crystal	space group	system	method	remark	result
solid Os(C14H20Si2) (C14H20Si2 has SMILES C[Si](C)(c1ccc[cH-]1)[Si](C)(C)[c-]1cccc1)	-	4 formula units per primitive cell of the P21/c molecular crystal	rev-vdW-DF2	-	ρ 2.026 g cm⁻³; lattice repeat distance along the unique axis 8.375 Å
Ru₃₅Ti₆₅ (amorphous)	-	quenched from the melt	PBEsol	one sample is partly crystalline; a learned potential made the glass	ρ 7.15 g cm⁻³
solid Mn(tmeda)(C4H14NSi2)2 (C4H14NSi2 has SMILES C[SiH](C)[N-][SiH](C)C)	-	4 formula units per primitive cell of the P21/c molecular crystal	rev-vdW-DF2	-	ρ 1.168 g cm⁻³; lattice repeat distance along the unique axis 15.324 Å
solid Pb(C12H28NP2Te2)2 (C12H28NP2Te2 has SMILES CC(C)P(=[Te])(N=P([Te-])(C(C)C)C(C)C)C(C)C)	-	4 formula units per primitive cell of the C2/c molecular crystal	rev-vdW-DF2	-	ρ 2.139 g cm⁻³; lattice repeat distance along the unique axis 9.719 Å
GaN (wurtzite), Mg content 12.5% and W content 4.17% of cation sites	-	0 GPa, Ga₄₀Mg₆W₂N₄₈ quasirandom supercell, single configuration	r2SCAN+rVV10	-	ρ 5.919 g cm⁻³; effective frequency of polar phonons polarized perpendicular to c 521 cm^-1; effective polar phonon frequency along the c axis 485 cm^-1
cubic TiN (titanium(III) nitride)	Fm3̄m, cubic	random distribution of W on the Ti sublattice, 6% of Ti sites, equivalent to 2.9 per 100 total lattice sites	PBEsol	-	mass density 6.18 g cm⁻³; volume dilatation referred to a perfect lattice of as many sites (uncertain by no less than 0.5 percentage points) 0.4 %
solid Cu(C10H12NO)2 (C10H12NO has SMILES CC(C)N=c1cccccc1[O-])	-	molecular crystal, space group P41212, 4 formula units per primitive cell	rev-vdW-DF2	-	ρ 1.407 g cm⁻³; lattice constant a 11.759 Å; lattice constant c 13.247 Å; lowest zone-center optical phonon frequency 22 cm^-1
ZrO₂:Al,V (3.12 and 3.12 cat%, respectively) in the monoclinic P21/c phase	-	0 GPa, Zr₃₀AlVO₆₄ quasirandom supercell, single configuration	r2SCAN+rVV10	-	ρ 5.712 g cm⁻³; effective infrared-active mode frequency 343 cm^-1
solid La(C5H4SiMe3)3 (C5H4SiMe3 has SMILES C[Si](C)(C)c1cc[cH-]c1)	-	orthorhombic molecular crystal in Pbca with 8 formula units in the unit cell	rev-vdW-DF2	-	ρ 1.386 g cm⁻³; lattice constant along the shortest cell axis 8.327 Å; second largest of the lattice parameters a, b and c 21.782 Å; largest of the lattice parameters a, b and c 29.109 Å
HfO₂:Lu (6.25 cat%) in the monoclinic P21/c phase with compensating V_O on 1.56% of sites	-	Hf₃₀Lu₂O₆₃ SQS supercell, one configuration, matched to the polar phase's (001) plane at +2% biaxial strain, own lowest-energy orientation	r2SCAN+rVV10	-	ρ 10.054 g cm⁻³; effective infrared-active mode frequency 343 cm^-1
ZrO₂ in the tetragonal P42/nmc structure with Y replacing 6.25% of the cations and Cl replacing 3.12% of the anions	-	0 GPa, Zr₃₀Y₂O₆₂Cl₂ quasirandom supercell, single configuration	r2SCAN+rVV10	the tetragonal cell is distorted, and is tetragonal only on average	ρ 5.914 g cm⁻³; effective infrared-active mode frequency 178 cm^-1
Hf₀.₅Zr₀.₅O₂:Ho (12.5 cat%) in the monoclinic P21/c phase with compensating V_O on 3.12% of sites	-	0 GPa, Hf₁₄Zr₁₄Ho₄O₆₂ quasirandom supercell, single configuration	r2SCAN+rVV10	-	ρ 7.978 g cm⁻³; effective infrared-active mode frequency 337 cm^-1
Hf₀.₅Zr₀.₅O₂ in the tetragonal P42/nmc structure with Sc replacing 3.12% of the cations and F replacing 1.56% of the anions	-	0 GPa, Zr₁₆Hf₁₅ScO₆₃F quasirandom supercell, single configuration	r2SCAN+rVV10	-	ρ 8.121 g cm⁻³; effective infrared-active mode frequency 168 cm^-1
hexagonal Ru (elemental ruthenium)	P6₃/mmc, hexagonal	random distribution of Ir on the Ru sublattice, 25.0 for every 100 atomic sites of the perfect crystal	PBEsol	-	mass density 15.3 g cm⁻³; volume dilatation referred to a perfect lattice of as many sites (uncertain by no less than 0.5 percentage points) 1.6 %
cubic Rh (elemental rhodium)	Fm3̄m, cubic	random distribution of As on the Rh sublattice, 12.0 for every 100 atomic sites of the perfect crystal	PBEsol	-	mass density 12.1 g cm⁻³; volume dilatation referred to a perfect lattice of as many sites (uncertain by no less than 0.5 percentage points) 1.5 %
solid Lu(iPr-guan)3	-	molecular crystal, space group P-1, 2 formula units per primitive cell, hypothetical packing copied from the Er analogue	rev-vdW-DF2	-	ρ 1.361 g cm⁻³; lowest zone-center optical phonon frequency 27 cm^-1
tetragonal (P42/nmc) HfO₂ doped with Mg on 3.12% of the cation sites, with compensating vacancies on 1.56% and uncompensated vacancies on 3.12% of the O sites	-	0 GPa, Hf₃₁MgO₆₁ quasirandom supercell, single configuration	r2SCAN+rVV10	the tetragonal cell is distorted, and is tetragonal only on average; the atoms moved further after the cell was relaxed, which leaves some stress	ρ 10.343 g cm⁻³
orthorhombic NiSi (nickel monosilicide)	Pnma, orthorhombic	random distribution of In on the Si sublattice, 24% of Si sites, equivalent to 12.0 per 100 total lattice sites	PBEsol	a cell changed shape, which a film might not allow	mass density 6.96 g cm⁻³; volume dilatation referred to a perfect lattice of as many sites (uncertain by no less than 0.5 percentage points) 8.5 %
amorphous In-Ga-Sn-Zn oxide (In:Ga:Sn:Zn = 2:1:1:2)	-	-	r2SCAN	a learned potential made the glass; this method missed its lab check	density 6.36 g/cm³
(Ba, Ta)-codoped t-HfO₂ (P42/nmc) with dopants on 3.12% and 6.25% of cation sites, respectively	-	0 GPa, Hf₂₉Ta₂BaO₆₄ quasirandom supercell, single configuration	r2SCAN+rVV10	the tetragonal cell is distorted, and is tetragonal only on average	ρ 10.383 g cm⁻³; effective infrared-active mode frequency 254 cm^-1
hexagonal WC (tungsten monocarbide)	P6̄m2, hexagonal	random distribution of Ti on the W sublattice, 6% of W sites, equivalent to 2.9 per 100 total lattice sites	PBEsol	-	mass density 15.2 g cm⁻³; volume dilatation referred to a perfect lattice of as many sites (uncertain by no less than 0.5 percentage points) 0.0 %
solid Er(C14H26NO2)3 (C14H26NO2 has SMILES COCCN=C(C=C([O-])C(C)(C)C)C(C)(C)C)	-	4 formula units per primitive cell of the P21/c molecular crystal	rev-vdW-DF2	-	ρ 1.287 g cm⁻³; lattice repeat distance along the unique axis 26.922 Å
cubic Cu (copper)	Fm3̄m, cubic	random distribution of Mo on the Cu sublattice, concentration of 2.9 per 100 lattice sites, magnetic moments initialized parallel	PBEsol	relaxed without spin	mass density 9.35 g cm⁻³; volume dilatation referred to a perfect lattice of as many sites (uncertain by no less than 0.5 percentage points) 1.6 %
(Mg, Ta)-codoped t-ZrO₂ (P42/nmc) with dopants on 6.25% and 12.5% of cation sites, respectively	-	0 GPa, Zr₂₆Ta₄Mg₂O₆₄ quasirandom supercell, single configuration	r2SCAN+rVV10	-	ρ 6.496 g cm⁻³; effective infrared-active mode frequency 214 cm^-1